compound; space group; case; measured; method; remark; mean electron mass [electron masses]
Hf3S5Te; No. 157; -; -; r²SCAN+D3(BJ); -; 0.59
C7H10O5; No. 4; 1.5 GPa; -; HSE06+D3(BJ); -; 3.41
Yb4As2O; No. 139; -; -; vdW-DF2; -; 0.24
Sb6S4Se2Te3; No. 8; -; -; r²SCAN+D3(BJ); -; 0.29
Ga2Al3As4Sb; Imm2; -; -; WC; -; 0.08
C8H6N2O2S4; No. 2; -; -; r²SCAN+D3(BJ); -; 1.00
Pb2GeBr6; R-3m; -; -; rev-vdW-DF2; -; 0.51
YF3 (yttrium trifluoride); No. 194; -; -; SCAN; -; 2.40
Ca6HfS8; No. 225; -; -; hybrid DFT (HSE06); -; 0.54
CH4 (methane); No. 217; -; -; DFT (r2SCAN); -; 0.64
W3MoO12; No. 8; -; -; DFT (LDA); doubtful; 0.32
Ge2N2O; No. 44; (100)-plane biaxial strain: +1%; -; PBEsol+D3(BJ); -; 0.33
BaSrScSbO6; R3; -; -; DFT (PBEsol); -; 0.61
InGaMgO4; No. 160; -; -; DFT (PBEsol); -; 0.24
NaIn2Cl3; Immm; -; -; DFT (PBEsol); -; 0.41
Ne (neon); No. 229; (001)-plane biaxial strain: +2%; unstrained Ne (solid, Fm-3m): electron mass = 0.5 m_e (from Wannier series of methyl iodide impurity, impurity absorption spectra); DFT (LDA); -; 0.72